## In7GaO12 in C2/c
HSE06 hybrid DFT results
calculated band gap: 2.69 eV

## Lu2O2Se in P-3m1
G0W0 with spin-orbit coupling results
calculated band gap: 3.49 eV